Calculations on SrCaIn2Br6 [R3] with r²SCAN+rVV10 yield a magnitude of the Ca quadrupole coupling constant of 0.500 MHz and a highest pure quadrupole resonance frequency of calcium of 0.107 MHz.

With r2SCAN, we obtain for BaCaPdO3 [C2/m] an elastic stiffness C11 of 219 GPa, an elastic stiffness C12 of 68.3 GPa, an elastic stiffness C13 of 62.6 GPa, an elastic stiffness C22 of 257 GPa, an elastic stiffness C23 of 59.3 GPa and an elastic stiffness C33 of 140 GPa.

With r2SCAN, we obtain for Ag4Au7Zn [P-1] an Ag 4d projected DOS at the Fermi level (states/eV per Ag atom) of 0.040, an Au 5d projected DOS at the Fermi level (states/eV per Au atom) of 0.075 and a Zn 3d projected DOS at the Fermi level (states/eV per Zn atom) of 0.005.

Calculations on CmTaO4 [P2/c] with r2SCAN yield a max. atomic-sphere spin moment ms of 6.43 μ_B.